Simulation summary

hcp cobalt metal, substitutional Ru atom next to a monovacancy, lowest-energy state along the hop path; DFT (PBEsol); local magnetic moment on the solute atom 0.3 μB; defect-induced magnetic moment change ΔM -3.5 μB